* Cd2SrAs2 [P-3m1, #164]: r2SCAN ΔHf -0.8 eV atom⁻¹
* BSeF [Amm2]: PBE ΔHf -1.3 eV atom⁻¹
* LaB2 [P6/mmm, #191]: PBEsol magnetization M 0.0 μB per atom
* Rh2B [Pnma]: r2SCAN average volume per atom 11 Å^3/atom
* Ca3PN [R-3, #148]: optB88-vdW ΔHf -1.1 eV atom⁻¹
* BiSnPo [P4/nmm, #129]: r2SCAN magnetization M 0.0 μB per atom
* chalcopyrite ZnGeN2: r2SCAN ΔHf -0.3 eV atom⁻¹
* SnAu2Mg2 [P-3m1, #164]: r2SCAN ΔHf -0.4 eV atom⁻¹
* Ta3KO5F6 [P-6, #174]: r2SCAN static k value 19
* BeTc3Zr3Si2 [P-62m, #189]: r2SCAN average volume per atom 16 Å^3/atom
* Rb2MgSiS4 [C2]: r2SCAN+rVV10 magnetization M 0.0 μB per atom
* GaZnLuC2 [P3m1, #156]: r2SCAN+D4 ΔHf -0.1 eV atom⁻¹